cubic NiSi2 (space group Fm-3m, #225), randomly distributed Co_Ni substitutional defects, c = 2.9/100 per lattice site, or 9% relative to Ni sites only by PBEsol → shortest Co–Co distance 3.81 Å, shortest Co–Ni distance 3.79 Å, shortest Co–Si distance 2.29 Å, shortest Ni–Ni distance 3.78 Å, shortest Ni–Si distance 2.31 Å, shortest Si–Si distance 2.63 Å